formula & space group & theory & remark & result \\
\hline
Tb2SnS5 & Pbam & r2SCAN+rVV10 & - & energy of formation -1.73 eV/atom \\
CsAgPSe3 & P21/c & r²SCAN & - & electronic permittivity by r2SCAN 5.21 \\
Na5Mn2(CO3)2(PO4)2 & P-1 & r2SCAN+U & the magnetic order is undecided & largest atomic moment 4.20 μB; magnetisation 0.35 T; lead of parallel spins over the best other order -1 meV per magnetic atom \\
Cs8Hg7MnH8F48 & Cm & r²SCAN & the magnetic order is undecided & net moment 0.04 μB/atom \\
CaZnSi & P6$_3$/mmc & r²SCAN & - & net moment 0.00 μB/atom \\
Tb$_{18}$YOs$_{35}$Si$_{36}$ & C2 & r²SCAN & - & density 11.61 g/cm³; energy above competing phases 30 meV/atom; states at Fermi level 0.51 per eV per atom \\
Ba$_2$(CN$_2$)F$_2$ & P$\bar{3}$m1 & HSE06 & - & net moment 0.00 μB/atom \\
Hf$_2$ZrSb & I$\bar{4}$ & r²SCAN & - & energy of formation -0.50 eV/atom \\
Bi$_{15}$SbO$_{24}$ & P1 & a learned potential, harmonic, on a structure that the potential relaxed and DFT didn't & - & lowest optical phonon at Γ (negative if imaginary) by a learned potential 26 cm⁻¹; highest phonon at Γ without the LO shift by a learned potential 656 cm⁻¹; lowest phonon among the waves that double the cell (negative if imaginary) by a learned potential 23 cm⁻¹; most imaginary phonon (negative, or 0 if there is none) by a learned potential 0 cm⁻¹; top of the phonon spectrum by a learned potential 662 cm⁻¹; mean phonon frequency by a learned potential 281 cm⁻¹ \\
ThCo$_2$Sn$_2$ & P4/nmm & r²SCAN & - & density 9.79 g/cm³; energy above competing phases 89 meV/atom; cohesive energy 4.64 eV/atom; states at Fermi level 0.57 per eV per atom \\
SrDyCuSe$_3$ & Pnma & HSE06 with spin-orbit coupling where it matters, averaged at 300 K, over all directions & without spin-orbit coupling & mean hole mass in HSE06 0.80 mₑ \\
ZnIn17Al18P36 & Pm & r2SCANh & - & energy of formation -0.56 eV/atom \\